Relaxed structures from a DFT study of Cu on Ga's site at the Ga core of the Lomer edge dislocation in GaP (F-43m)

They can include metastable forms and reference structures, such as a clean host or a free molecule. Learned potentials proposed many of the starting structures, and made any amorphous part.

The defect in the dipole's cell (CuGa279P280, charge +2), relaxed in r2SCAN:
560
Lattice="19.1433 -19.3605 -1.9294 19.1434 19.3605 1.9258 0 0 15.4207" pbc="T T T"
Ga 19.171 -17.297 -0.004
P 17.367 -15.862 -0.005
P 21.185 -15.913 -0.005
Ga 19.662 -11.764 -0.007
Ga 23.498 -11.801 -0.006
Ga 15.917 -11.667 -0.008
Ga 12.153 -11.503 -0.007
P 25.493 -10.452 -0.005
P 21.597 -10.383 -0.008
P 10.209 -10.254 -0.005
P 14.085 -10.253 -0.01
P 17.822 -10.325 -0.009
Ga 8.28 -6.432 0.002
Ga 12.131 -6.421 -0.005
Ga 15.896 -6.276 -0.023
Ga 19.608 -6.207 -0.009
Ga 23.457 -6.204 -0.005
Ga 27.383 -6.125 -0.003
Ga 31.324 -6.127 -0.003
P 10.205 -5.186 0.01
P 6.461 -5.022 0.005
P 13.953 -5.007 -0.008
P 17.681 -4.798 -0.028
P 21.481 -4.819 -0.007
P 25.362 -4.77 -0.003
P 33.349 -4.772 -0.003
P 29.355 -4.657 -0.003
Ga 8.97 -1.222 0.021
Ga 11.437 -1.221 0.018
Ga 5.317 -0.784 0.006
Ga 15.103 -0.775 0.002
Ga 1.466 -0.71 0
Ga 18.955 -0.746 -0.018
Ga 22.838 -0.676 -0.006
Ga 35.871 -0.668 -0.005
Ga 26.789 -0.579 -0.004
Ga 31.922 -0.576 -0.005
P 18.786 -18.642 1.924
Ga 17.588 -14.503 1.922
Ga 21.4 -14.545 1.922
P 23.409 -13.199 1.922
P 19.544 -13.131 1.921
P 15.84 -12.988 1.921
Ga 10.208 -8.968 1.923
Ga 14.085 -8.96 1.915
Ga 17.834 -8.985 1.917
Ga 21.607 -8.993 1.921
Ga 25.489 -9.022 1.923
Ga 29.351 -9.03 1.925
P 8.263 -7.72 1.928
P 12.148 -7.707 1.923
P 15.955 -7.6 1.909
P 19.696 -7.58 1.918
P 23.537 -7.61 1.922
P 27.42 -7.562 1.924
Ga 10.197 -3.911 1.934
Ga 6.552 -3.715 1.933
Ga 13.857 -3.704 1.92
Ga 17.484 -3.474 1.92
Ga 21.296 -3.454 1.924
Ga 25.23 -3.374 1.924
Ga 33.478 -3.374 1.924
Ga 29.354 -3.226 1.924
P 4.908 -2.123 1.93
P 15.507 -2.119 1.926
P 19.299 -2.06 1.933
P 23.152 -2.033 1.925
P 35.557 -2.031 1.923
P 27.159 -1.928 1.924
P 31.553 -1.927 1.923
Ga 7.867 1.837 1.933
Ga 12.542 1.831 1.933
Ga 3.887 2.021 1.927
Ga 16.525 2.005 1.92
Ga 20.386 2.05 1.928
Ga 24.18 2.111 1.925
Ga 34.53 2.122 1.921
Ga 27.706 2.575 1.923
Ga 31.005 2.577 1.922
P 10.202 2.99 1.93
P 5.995 3.33 1.925
P 14.415 3.321 1.929
P 18.372 3.434 1.929
P 22.194 3.482 1.927
P 25.76 3.768 1.924
P 32.947 3.776 1.921
P 29.355 4.124 1.923
Ga 8.269 7.424 1.927
Ga 12.141 7.421 1.929
Ga 16.057 7.544 1.927
Ga 19.894 7.574 1.926
Ga 23.638 7.669 1.921
Ga 27.412 7.848 1.922
P 10.206 8.886 1.928
P 14.065 8.9 1.928
P 17.961 8.959 1.928
P 21.735 9.013 1.927
P 25.473 9.085 1.923
Ga 23.674 13.047 1.93
Ga 16.106 13.147 1.927
Ga 19.957 13.131 1.929
P 18.088 14.532 1.927
P 21.895 14.519 1.928
P 11.945 -2.452 1.953
P 8.456 -2.448 1.953
Ga 19.662 -11.763 3.848
Ga 15.917 -11.665 3.849
Ga 12.156 -11.499 3.85
P 21.597 -10.383 3.849
P 17.822 -10.323 3.848
P 14.088 -10.247 3.848
Ga 12.128 -6.421 3.85
Ga 15.885 -6.298 3.845
Ga 19.607 -6.217 3.849
P 13.954 -5.018 3.85
P 17.668 -4.832 3.849
P 34.047 0.79 3.849
Ga 33.048 5.096 3.848
P 31.29 6.58 3.848
Ga 19.17 -17.297 3.851
P 17.367 -15.862 3.85
P 21.184 -15.913 3.85
Ga 23.498 -11.802 3.85
P 25.494 -10.454 3.851
P 10.209 -10.254 3.852
Ga 8.277 -6.431 3.854
Ga 23.46 -6.21 3.85
Ga 27.383 -6.126 3.852
Ga 31.324 -6.128 3.852
P 10.202 -5.186 3.86
P 6.455 -5.027 3.859
P 21.481 -4.827 3.85
P 25.362 -4.77 3.851
P 33.348 -4.772 3.852
P 29.355 -4.657 3.852
Ga 8.986 -1.192 3.871
Ga 11.416 -1.193 3.868
Ga 5.314 -0.783 3.858
Ga 15.101 -0.785 3.854
Ga 1.463 -0.71 3.855
Ga 18.954 -0.713 3.852
Ga 22.839 -0.674 3.853
Ga 35.869 -0.668 3.851
Ga 26.79 -0.578 3.852
Ga 31.922 -0.575 3.851
P 7.422 0.513 3.857
P 12.989 0.506 3.86
P 3.514 0.673 3.853
P 16.902 0.67 3.857
P 20.778 0.713 3.855
P 24.664 0.783 3.853
P 28.236 1.296 3.85
P 30.476 1.297 3.85
Ga 10.205 4.463 3.856
Ga 6.156 4.72 3.853
Ga 14.253 4.708 3.857
Ga 18.154 4.799 3.857
Ga 21.971 4.84 3.856
Ga 25.662 5.087 3.852
Ga 29.357 5.37 3.85
P 8.248 5.975 3.854
P 12.164 5.971 3.856
P 16.146 6.148 3.858
P 20.014 6.21 3.858
P 23.72 6.355 3.855
P 27.421 6.571 3.851
Ga 14.072 10.332 3.855
Ga 17.953 10.35 3.857
Ga 21.725 10.352 3.857
Ga 25.474 10.372 3.854
P 16.028 11.742 3.855
P 23.608 11.73 3.857
P 12.143 11.796 3.854
P 19.864 11.761 3.856
Ga 18.267 15.907 3.854
Ga 22.08 15.876 3.857
P 20.269 17.3 3.853
P 18.788 -18.643 5.779
Ga 17.587 -14.503 5.777
Ga 21.399 -14.546 5.778
P 23.409 -13.2 5.778
P 19.544 -13.131 5.777
P 15.839 -12.988 5.777
Ga 10.209 -8.966 5.78
Ga 14.086 -8.959 5.779
Ga 17.835 -8.985 5.777
Ga 21.608 -8.993 5.778
Ga 25.489 -9.023 5.778
Ga 29.351 -9.031 5.779
P 8.265 -7.717 5.783
P 12.149 -7.706 5.78
P 15.957 -7.601 5.783
P 19.697 -7.581 5.779
P 23.538 -7.611 5.778
P 27.421 -7.562 5.779
Ga 10.195 -3.902 5.779
Ga 6.556 -3.717 5.786
Ga 13.853 -3.705 5.774
Ga 17.484 -3.474 5.779
Ga 21.297 -3.455 5.778
Ga 25.231 -3.374 5.779
Ga 33.478 -3.374 5.779
Ga 29.354 -3.226 5.779
P 11.95 -2.45 5.786
P 8.448 -2.445 5.788
P 4.909 -2.124 5.784
P 15.508 -2.12 5.782
P 19.3 -2.06 5.771
P 23.153 -2.033 5.78
P 35.557 -2.031 5.778
P 27.159 -1.928 5.779
P 31.553 -1.927 5.778
Ga 7.865 1.842 5.781
Ga 12.545 1.833 5.784
Ga 3.886 2.021 5.78
Ga 16.526 2.005 5.792
Ga 20.386 2.05 5.782
Ga 24.18 2.111 5.782
Ga 34.53 2.122 5.777
Ga 27.706 2.575 5.778
Ga 31.005 2.577 5.778
P 10.203 2.989 5.782
P 5.993 3.332 5.78
P 14.418 3.323 5.787
P 18.373 3.434 5.786
P 22.194 3.481 5.786
P 25.761 3.768 5.78
P 32.947 3.776 5.776
P 29.355 4.124 5.777
Ga 8.269 7.423 5.781
Ga 12.141 7.42 5.782
Ga 16.057 7.544 5.787
Ga 19.895 7.574 5.788
Ga 23.637 7.668 5.789
Ga 27.412 7.849 5.78
P 10.207 8.885 5.781
P 14.065 8.9 5.784
P 17.961 8.959 5.787
P 21.735 9.014 5.787
P 25.472 9.084 5.786
Ga 23.672 13.046 5.784
Ga 16.105 13.147 5.783
Ga 19.956 13.131 5.784
P 18.087 14.531 5.782
P 21.893 14.518 5.783
Ga 19.171 -17.297 7.706
P 17.367 -15.863 7.705
P 21.185 -15.915 7.705
Ga 19.662 -11.764 7.705
Ga 23.498 -11.801 7.706
Ga 15.917 -11.666 7.705
Ga 12.153 -11.502 7.706
P 25.493 -10.453 7.707
P 21.597 -10.383 7.706
P 10.208 -10.254 7.708
P 14.085 -10.253 7.706
P 17.823 -10.325 7.705
Ga 8.281 -6.429 7.708
Ga 12.134 -6.417 7.704
Ga 15.898 -6.279 7.713
Ga 19.609 -6.207 7.706
Ga 23.458 -6.206 7.705
Ga 27.383 -6.125 7.706
Ga 31.324 -6.128 7.708
P 10.205 -5.184 7.703
P 6.458 -5.024 7.715
P 13.96 -5.01 7.707
P 17.683 -4.8 7.725
P 21.483 -4.821 7.706
P 25.363 -4.771 7.706
P 33.348 -4.772 7.707
P 29.355 -4.657 7.707
Ga 8.982 -1.195 7.703
Ga 11.419 -1.196 7.699
Ga 5.32 -0.782 7.708
Ga 15.103 -0.774 7.703
Ga 1.466 -0.71 7.709
Ga 18.956 -0.748 7.722
Ga 22.839 -0.677 7.712
Ga 35.87 -0.669 7.705
Ga 26.79 -0.579 7.707
Ga 31.922 -0.576 7.706
P 7.427 0.517 7.709
P 12.986 0.509 7.713
P 3.517 0.674 7.707
P 16.91 0.672 7.723
P 20.773 0.703 7.703
P 24.664 0.781 7.708
P 34.047 0.79 7.704
P 28.235 1.295 7.705
P 30.476 1.297 7.705
Ga 10.202 4.465 7.705
Ga 6.156 4.719 7.708
Ga 14.245 4.712 7.712
Ga 18.151 4.789 7.72
Ga 21.958 4.817 7.724
Ga 25.659 5.083 7.709
Ga 33.046 5.096 7.704
Ga 29.355 5.369 7.705
P 8.246 5.975 7.708
P 12.16 5.974 7.708
P 16.145 6.145 7.715
P 20.011 6.203 7.718
P 23.71 6.34 7.72
P 27.417 6.569 7.708
P 31.288 6.579 7.703
Ga 14.071 10.332 7.711
Ga 17.953 10.351 7.714
Ga 21.725 10.356 7.714
Ga 25.476 10.378 7.71
P 16.027 11.743 7.711
P 23.608 11.733 7.713
P 12.143 11.796 7.71
P 19.863 11.763 7.712
Ga 18.267 15.907 7.709
Ga 22.081 15.876 7.71
P 20.269 17.299 7.708
P 18.79 -18.643 9.634
Ga 17.587 -14.504 9.632
Ga 21.4 -14.547 9.633
P 23.409 -13.2 9.634
P 19.544 -13.132 9.632
P 15.839 -12.989 9.632
Ga 10.21 -8.965 9.634
Ga 14.084 -8.96 9.632
Ga 17.837 -8.983 9.632
Ga 21.606 -8.99 9.632
Ga 25.486 -9.018 9.635
Ga 29.35 -9.03 9.635
P 8.267 -7.714 9.638
P 12.149 -7.703 9.634
P 15.956 -7.603 9.634
P 19.698 -7.577 9.634
P 23.534 -7.605 9.636
P 27.42 -7.561 9.635
Ga 10.199 -3.917 9.629
Ga 6.551 -3.717 9.643
Ga 13.868 -3.698 9.632
Ga 21.257 -3.424 9.619
Ga 25.227 -3.373 9.633
Ga 33.479 -3.374 9.635
Ga 29.353 -3.225 9.635
P 8.461 -2.447 9.624
P 11.946 -2.45 9.622
P 4.913 -2.118 9.637
P 15.508 -2.098 9.64
P 23.151 -2.041 9.633
P 35.559 -2.031 9.634
P 27.158 -1.93 9.634
P 31.553 -1.927 9.634
Ga 7.872 1.843 9.633
Ga 12.528 1.84 9.634
Ga 3.89 2.022 9.635
Ga 24.174 2.1 9.64
Ga 34.529 2.122 9.632
Ga 27.702 2.572 9.632
Ga 31.002 2.576 9.634
P 10.199 2.994 9.635
P 5.996 3.33 9.636
P 14.399 3.33 9.639
P 18.36 3.415 9.645
P 25.754 3.763 9.636
P 32.945 3.775 9.632
P 29.351 4.123 9.632
Ga 8.269 7.423 9.636
Ga 12.139 7.421 9.637
Ga 16.057 7.543 9.643
Ga 19.895 7.575 9.643
Ga 23.639 7.673 9.641
Ga 27.411 7.849 9.635
P 10.206 8.886 9.637
P 14.065 8.899 9.639
P 17.961 8.96 9.641
P 21.735 9.016 9.641
P 25.473 9.087 9.639
Ga 23.674 13.047 9.642
Ga 16.105 13.147 9.638
Ga 19.956 13.133 9.639
P 18.088 14.532 9.637
P 21.895 14.519 9.638
Ga 17.511 -3.407 9.655
P 19.335 -1.969 9.696
Ga 16.492 1.994 9.673
Ga 20.348 1.989 9.657
P 22.17 3.439 9.658
Ga 19.171 -17.297 11.561
P 17.367 -15.863 11.56
P 21.186 -15.915 11.56
Ga 19.663 -11.764 11.559
Ga 23.497 -11.801 11.561
Ga 15.917 -11.666 11.559
Ga 12.153 -11.503 11.559
P 25.493 -10.452 11.562
P 21.597 -10.382 11.559
P 10.209 -10.253 11.561
P 14.084 -10.253 11.558
P 17.823 -10.325 11.559
Ga 8.283 -6.429 11.565
Ga 12.131 -6.417 11.56
Ga 15.898 -6.28 11.557
Ga 19.613 -6.2 11.559
Ga 23.445 -6.192 11.561
Ga 27.38 -6.124 11.562
Ga 31.323 -6.127 11.563
P 10.206 -5.179 11.564
P 6.461 -5.021 11.57
P 13.957 -5.005 11.559
P 17.678 -4.802 11.559
P 21.473 -4.797 11.56
P 25.36 -4.768 11.562
P 33.348 -4.772 11.563
P 29.354 -4.657 11.562
Ga 8.954 -1.24 11.565
Ga 11.455 -1.239 11.56
Ga 5.324 -0.784 11.565
Ga 1.47 -0.71 11.564
Ga 15.112 -0.748 11.56
Cu 18.861 -0.697 11.559
Ga 22.809 -0.688 11.563
Ga 35.872 -0.669 11.561
Ga 26.782 -0.583 11.562
Ga 31.922 -0.576 11.561
P 7.446 0.513 11.566
P 12.961 0.513 11.568
P 20.698 0.598 11.567
P 3.523 0.675 11.563
P 16.949 0.669 11.569
P 24.646 0.769 11.563
P 34.048 0.789 11.56
P 28.23 1.293 11.56
P 30.471 1.294 11.56
Ga 10.201 4.465 11.564
Ga 6.156 4.719 11.564
Ga 14.241 4.712 11.568
Ga 18.155 4.786 11.568
Ga 21.962 4.824 11.567
Ga 25.659 5.083 11.563
Ga 33.046 5.095 11.559
Ga 29.354 5.367 11.56
P 8.246 5.975 11.565
P 12.157 5.975 11.566
P 16.145 6.142 11.569
P 20.01 6.205 11.568
P 23.712 6.344 11.565
P 27.417 6.569 11.562
P 31.286 6.577 11.558
Ga 14.07 10.332 11.566
Ga 17.953 10.352 11.568
Ga 21.726 10.356 11.568
Ga 25.479 10.38 11.564
P 16.027 11.743 11.566
P 23.609 11.733 11.569
P 12.142 11.796 11.565
P 19.864 11.764 11.567
Ga 18.269 15.907 11.564
Ga 22.084 15.877 11.565
P 20.273 17.301 11.563
P 19.332 -1.965 13.429
P 18.788 -18.642 13.489
Ga 17.588 -14.504 13.487
Ga 21.4 -14.547 13.488
P 23.409 -13.201 13.487
P 19.544 -13.132 13.486
P 15.839 -12.989 13.486
Ga 10.209 -8.966 13.488
Ga 14.083 -8.961 13.484
Ga 17.837 -8.983 13.484
Ga 21.606 -8.99 13.487
Ga 25.486 -9.018 13.488
Ga 29.35 -9.03 13.491
P 8.267 -7.714 13.493
P 12.148 -7.704 13.487
P 15.954 -7.603 13.481
P 19.697 -7.576 13.484
P 23.533 -7.604 13.486
P 27.419 -7.561 13.49
Ga 10.2 -3.925 13.5
Ga 6.546 -3.715 13.499
Ga 13.871 -3.697 13.482
Ga 17.509 -3.407 13.46
Ga 21.257 -3.423 13.5
Ga 25.226 -3.373 13.49
Ga 33.479 -3.374 13.49
Ga 29.353 -3.225 13.489
P 11.939 -2.45 13.506
P 8.466 -2.45 13.507
P 4.911 -2.116 13.494
P 15.506 -2.095 13.486
P 23.151 -2.04 13.492
P 35.559 -2.031 13.489
P 27.158 -1.93 13.49
P 31.553 -1.927 13.489
Ga 7.875 1.839 13.499
Ga 12.525 1.838 13.499
Ga 3.891 2.021 13.492
Ga 16.49 1.995 13.459
Ga 20.35 1.991 13.475
Ga 24.174 2.101 13.487
Ga 34.529 2.121 13.487
Ga 27.702 2.572 13.488
Ga 31.002 2.575 13.487
P 10.198 2.995 13.496
P 5.999 3.328 13.491
P 14.395 3.328 13.499
P 18.359 3.415 13.492
P 22.17 3.441 13.476
P 25.753 3.762 13.488
P 32.945 3.774 13.486
P 29.35 4.122 13.487
Ga 8.268 7.424 13.492
Ga 12.139 7.421 13.494
Ga 16.056 7.543 13.493
Ga 19.895 7.575 13.494
Ga 23.64 7.673 13.49
Ga 27.412 7.849 13.488
P 10.206 8.886 13.493
P 14.064 8.899 13.494
P 17.961 8.96 13.495
P 21.735 9.016 13.495
P 25.474 9.088 13.491
Ga 23.674 13.047 13.497
Ga 16.106 13.148 13.493
Ga 19.957 13.133 13.494
P 18.088 14.533 13.492
P 21.896 14.521 13.493
P 7.435 0.509 15.424
P 12.977 0.505 15.426
P 3.518 0.675 15.419
P 16.906 0.673 15.41
P 20.772 0.704 15.428
P 24.663 0.781 15.419
P 34.048 0.79 15.415
P 28.235 1.295 15.417
P 30.475 1.296 15.416
Ga 10.202 4.466 15.426
Ga 6.157 4.718 15.419
Ga 14.243 4.712 15.422
Ga 18.151 4.789 15.415
Ga 21.959 4.819 15.409
Ga 25.658 5.083 15.415
Ga 33.046 5.095 15.413
Ga 29.354 5.367 15.414
P 8.246 5.976 15.42
P 12.159 5.975 15.424
P 16.144 6.144 15.422
P 20.01 6.203 15.418
P 23.71 6.341 15.411
P 27.417 6.569 15.415
P 31.286 6.577 15.412
Ga 14.071 10.332 15.421
Ga 17.953 10.351 15.421
Ga 21.726 10.356 15.422
Ga 25.479 10.379 15.418
P 16.028 11.743 15.421
P 23.61 11.733 15.423
P 12.142 11.796 15.42
P 19.864 11.763 15.422
Ga 18.269 15.907 15.42
Ga 22.082 15.876 15.422
P 20.272 17.301 15.418
